Calculated properties

r2SCAN meta-GGA predicts that Mg2BeH6 (space group P-1, no. 2) has a volume of 9.5 Å3/atom.

HSE06 hybrid DFT gives CrTaV2O6 (space group R3) an E_f of -2.63 eV atom⁻¹.

r2SCAN meta-GGA gives Ti3B4C (space group P63/mmc, no. 194) a bulk modulus B0 of 257 GPa.

DFT (PBE) gives Th2IrTe (space group P63/mmc) an E_f of -1.14 eV atom⁻¹.

DFT (PBE) predicts that BaBePH (space group P3m1, no. 156) has a net magnetization of 0.00 μ_B/atom.

r2SCAN meta-GGA predicts that ScNbNi2Sn2 (space group P-4m2) has a theoretical density of 7.44 g/cm^3, an E_compound − E_competing phases of 39 meV atom⁻¹, an E_coh per atom of 4.92 eV atom⁻¹ and a DOS at the Fermi level of 0.18 per eV per atom.

r2SCAN meta-GGA gives PbCdS2 (space group Cm, no. 8) a calculated lowest direct bandgap of 1.66 eV.

r2SCAN meta-GGA gives TlPb3O4 (space group P4mm, no. 99) a theoretical density of 9.19 g/cm^3, an E_compound − E_competing phases of 85 meV atom⁻¹, an E_coh per atom of 3.78 eV atom⁻¹ and a DOS at the Fermi level of 0.28 per eV per atom.

HSE06+D3 predicts that B8Se6S9 (space group P63/m) has a volume of 26.8 Å3/atom.

r2SCAN meta-GGA predicts that NaPt2Se3 (space group R-3m) has a net magnetization of 0.00 μ_B/atom.

r2SCAN, on the structure from HSE06, of the electrons alone, at long wavelengths predicts that Hf3GeO8 (space group Pca21, no. 29) has a r2SCAN refractive index of 2.136 and a r²SCAN-calculated refractive index anisotropy Δn of 0.051.

HSE06 hybrid DFT predicts that Rb2Pb(SeO4)2 (space group R-3m, no. 166) has a calculated lowest direct bandgap of 5.68 eV.

r2SCAN+U gives CaPbMn2O6 (space group Pmn21, no. 31) a volume of 11.1 Å3/atom.

HSEsol gives BaCaP2Se6 (space group P21, no. 4) a volume of 26.4 Å3/atom.

DFT (PBE) gives Mg4Fe7Ge6 (space group Im-3m, no. 229) a highest magnetic moment on any atom of 1.95 μB, a μ_0M_s of 0.44 T and a spin polarization ratio at the Fermi energy (absolute value) of 36 %.

r2SCAN+rVV10 gives Rb2CoF4 (space group I4/mmm, no. 139) a theoretical density of 4.44 g/cm^3, an E_compound − E_competing phases of -20 meV atom⁻¹ and an E_coh per atom of 4.20 eV atom⁻¹.